- Ge₂IrNi₃Si₂ (Amm2): DFT (LDA) density of states N(E) averaged over approximately EF ± 0.2 eV 0.192 states/eV per atom